C10H8I2N2Pt [C2/c], 1.5 GPa by DD-r2SCANH => theoretical Eg^dir 3.293 eV
CaRhPtSi2 [I-4m2] by DFT (LDA) => V/N 16 Å3/atom